ordered YCI₀.₂₅Br₀.₇₅, two-dimensional (2D) nanosheet
functional: DFT-r2SCAN
remark: doubtful: it includes the strain energy of another functional's geometry
alloy formation energy referenced to the corresponding YCI and YCBr sheets: 0.655 meV per atom

ordered YCI₀.₅Br₀.₅, two-dimensional (2D) nanosheet
functional: DFT-r2SCAN
remark: doubtful: it includes the strain energy of another functional's geometry
alloy formation energy referenced to the corresponding YCI and YCBr sheets: -0.291 meV per atom